Calculated properties

| crystal | case | method | remark | isotropic ⁹¹Zr HFCC [MHz] |
|---|---|---|---|---|
| monoclinic ZrO2 | Au_Zr center, charge -2, spin 1/2, about C1 symmetry, nucleus: Zr with 7 O at 2.07 to 2.30 Å, 3.05 Å from the atom with the most spin | PBEsol on HSE06 geometries | hardly checked against measurements for such a metal; the isotropic part is numerically unsure by about 3 MHz; the isotropic part lacks core polarization | 3.51 |